Experiment gives ZnSe (F-43m) a C11 of 81 GPa (298 K), a C12 of 48.8 GPa (cubic, 293 K) and a C44 of 44.05 GPa (cubic, single crystal, 298 K, constant E). DFT (r2SCAN) gives zinc-blende ZnSe (space group F-43m) a C$_{11}$ of 90.1 GPa, a C$_{12}$ of 52.7 GPa and a C$_{44}$ of 41.4 GPa.